First-principles data

When the Mn(Si) defect in diamond cubic Si (space group Fd-3m) (charge +1, spin 1, about Td symmetry, nucleus: Si with 4 Si at 2.36 Å, 7.69 Å from the atom with the most spin, mean of 12 alike) is calculated with DD-PBE0 on HSE06 geometries (remark: may be spin-contaminated; the isotropic part lacks core polarization), the isotropic hyperfine interaction with the ²⁹Si nucleus is 0.78 MHz and the b(²⁹Si) (A∥ = a + 2b) is 0.65 MHz.